DFT results

Q: What does HSE06 give for a vacancy on the tin sublattice (V_Sn) in BaGaSnH (P3m1)?
A: The donor level (+1/0) above E_v is 0.02 eV, the donor level (+1/0) below E_c is 0.80 eV, the acceptor level (0/-1) above E_v is 0.40 eV, the acceptor level (0/-1) below E_c is 0.42 eV, the double acceptor level (-1/-2) above E_v is 0.51 eV and the double acceptor level (-1/-2) below E_c is 0.31 eV.

Task: estimate the HSE06 result for the arsenic–arsenic complex (As_C–As_C) in diamond (C).
Answer: double donor level (+2/+1) above E_v 3.50 eV and double donor level (+2/+1) below E_c 1.80 eV

Task: estimate the r2SCAN with HSE06 band edges result for manganese on the titanium site (Mn_Ti) in orthorhombic La2TiO5 (remark: further charges may be stable).
Answer: double donor level (+2/+1) above E_v 0.87 eV, double donor level (+2/+1) below E_c 4.25 eV, donor level (+1/0) above E_v 1.65 eV and donor level (+1/0) below E_c 3.48 eV

Q: What does r2SCAN with HSE06 band edges give for Ca on Bi's site in CaBi2Ta2O9 (Cmc21)?
A: The triple donor level (+3/+2) above E_v is 0.89 eV and the triple donor level (+3/+2) below E_c is 3.36 eV.

Q: What does HSE06 give for iron on the scandium site (Fe_Sc) in Sc2CF2 (P-3m1)?
A: The acceptor level (0/-1) above E_v is 1.15 eV and the acceptor level (0/-1) below E_c is 0.70 eV.

Task: estimate the r2SCAN with HSE06 band edges result for a vacancy on the hafnium sublattice (V_Hf) in Hf3SnO8 (P2) (Wyck. 1a, frac. coords. 0 0 0).
Answer: transition level (+4/+3) above E_v 0.98 eV and transition level (+4/+3) below E_c 4.53 eV

Task: estimate the DD-RSH-CAM result for potassium on the barium site (K_Ba) in double perovskite Ba2ScSbO6 (remark: further charges may be stable).
Answer: donor level (+1/0) above E_v 1.19 eV and donor level (+1/0) below E_c 5.65 eV

Task: estimate the r2SCAN with HSE06 band edges result for a lithium-on-niobium antisite defect (Li_Nb) in ilmenite-type LiNbO3 (R-3) (remark: further charges may be stable).
Answer: transition level (+4/+3) above E_v 0.67 eV and triple donor level (+3/+2) above E_v 1.24 eV

Task: estimate the HSE06 result for chromium on the copper site (Cr_Cu) in Cu2HgSiTeS3 (Cm).
Answer: donor level (+1/0) above E_v 0.90 eV, donor level (+1/0) below E_c 0.30 eV, acceptor level (0/-1) above E_v 1.12 eV and acceptor level (0/-1) below E_c 0.09 eV

Q: What does HSE06 give for a lead-on-tellurium antisite defect (Pb_Te) in rocksalt PbTe (Fm-3m)?
A: The double acceptor level (-1/-2) above E_v is 0.53 eV and the double acceptor level (-1/-2) below E_c is 0.62 eV.

Q: What does HSE06 give for Sn on Cu's site in Cu2HgSnTe4 (I-42m) (remark: further charges may be stable)?
A: The donor level (+1/0) above E_v is 0.39 eV and the donor level (+1/0) below E_c is 0.00 eV.

Task: estimate the r2SCAN with HSE06 band edges result for chromium on the niobium site (Cr_Nb) in monoclinic double perovskite Sr2InNbO6 (remark: further charges may be stable).
Answer: acceptor level (0/-1) above E_v 2.10 eV, acceptor level (0/-1) below E_c 3.18 eV, double acceptor level (-1/-2) above E_v 2.92 eV and double acceptor level (-1/-2) below E_c 2.35 eV

Task: estimate the r2SCAN with HSE06 band edges result for a native nitrogen interstitial (N_i) in GaAl2N3 (Cm) (remark: further charges may be stable).
Answer: triple donor level (+3/+2) above E_v 0.47 eV and double donor level (+2/+1) above E_v 0.63 eV

Q: What does HSE06 give for O vacancy in CaAl2O(BO3)2 (R-3c) (site 6a at 0 0 0.25) (remark: further charges may be stable)?
A: The transition level (+2/0) above E_v is 2.90 eV and the transition level (+2/0) below E_c is 3.69 eV.

Q: What does r2SCAN with HSE06 band edges give for interstitial B in Tl3BS3 (P21/m) (remark: further charges may be stable)?
A: The transition level (+3/+1) above E_v is 0.80 eV, the transition level (+3/+1) below E_c is 0.95 eV, the donor level (+1/0) above E_v is 1.13 eV, the donor level (+1/0) below E_c is 0.62 eV, the acceptor level (0/-1) above E_v is 1.36 eV and the acceptor level (0/-1) below E_c is 0.40 eV.

Q: What does HSE06 give for a vacancy on the zirconium sublattice (V_Zr) in ordered Zr0.5Ti0.5O2 (P2/c)?
A: The transition level (+4/+3) above E_v is 0.69 eV, the transition level (+4/+3) below E_c is 4.05 eV, the triple donor level (+3/+2) above E_v is 0.86 eV, the triple donor level (+3/+2) below E_c is 3.89 eV, the transition level (+2/0) above E_v is 1.16 eV and the transition level (+2/0) below E_c is 3.58 eV.

Task: estimate the r2SCAN with HSE06 band edges result for tungsten on the niobium site (W_Nb) in Nb2O2(Se2O5)(SeO3)2 (Pc) (Wyck. 2a, frac. coords. 0 0.0 0).
Answer: transition level (+1/-1) above E_v 2.76 eV and transition level (+1/-1) below E_c 0.96 eV

Q: What does r2SCAN with HSE06 band edges give for tungsten in an interstitial position (W_i) in monoclinic ZrO2 (P2_1/c) (remark: further charges may be stable)?
A: The transition level (+6/+5) above E_v is 1.30 eV, the transition level (+6/+5) below E_c is 3.90 eV, the transition level (+5/+4) above E_v is 2.05 eV, the transition level (+5/+4) below E_c is 3.16 eV, the transition level (+4/+3) above E_v is 2.61 eV and the transition level (+4/+3) below E_c is 2.60 eV.

Q: What does DD-RSH-CAM give for a vacancy on the tellurium sublattice (V_Te) in BaYCuTe2Se (Cmcm) (remark: further charges may be stable)?
A: The double donor level (+2/+1) above E_v is 0.98 eV, the double donor level (+2/+1) below E_c is 0.52 eV, the donor level (+1/0) above E_v is 1.19 eV and the donor level (+1/0) below E_c is 0.31 eV.

Q: What does r2SCAN give for Os on Si's site in amorphous Si3N4 (mean over sites) (remark: the same calculation in HSE06 failed its lab check in oxides; a learned potential made the glass)?
A: The double donor level (+2/+1) above E_v is -0.54 eV, the donor level (+1/0) above E_v is 0.55 eV, the acceptor level (0/-1) above E_v is 1.63 eV, the double acceptor level (-1/-2) above E_v is 2.29 eV and the transition level (0/-2) above E_v is 1.96 eV.

Task: estimate the DD-RSH-CAM result for a native sulfur interstitial (S_i) in alpha-NaSbS2 (remark: further charges may be stable).
Answer: transition level (0/-2) above E_v 1.23 eV and transition level (0/-2) below E_c 0.59 eV

Task: estimate the HSE06 result for fluorine in an interstitial position (F_i) in zincblende GaAs (F-43m).
Answer: transition level (+1/-1) above E_v 0.16 eV and transition level (+1/-1) below E_c 1.19 eV

Q: What does DD-RSH-CAM give for a samarium substitutional on copper in Cu$_{2}$MoSe$_{4}$ (P$\bar{4}$2m) (remark: further charges may be stable; 4f levels left out)?
A: The donor level (+1/0) above E_v is 1.26 eV and the donor level (+1/0) below E_c is 0.36 eV.

Q: What does r2SCAN with HSE06 band edges give for interstitial Zn in Zn4BeS5 (I-4m2) (remark: further charges may be stable)?
A: The transition level (+2/0) above E_v is 2.76 eV and the transition level (+2/0) below E_c is 0.99 eV.